Simulation summary

* Rh$_{3}$Ni in P6$_{3}$/mmc, No. 194, (10$\bar{1}$1) face: DFT (r2SCAN) surface energy σ 2.42 J m⁻²
* Ga$_{4}$Ti$_{2}$Tb in I4/mmm, No. 139: DFT (r2SCAN) (remark: 4f levels left out) computed E$_{gap}$ 0.00 eV
* Au$_{2}$CaSi in Pnma, No. 62: DFT (r2SCAN) ΔH$_{f}$ -0.60 eV per atom
* RhYSb in F$\bar{4}$3m, No. 216, spin-restricted: DFT (r2SCAN) computed E$_{gap}$ 0.00 eV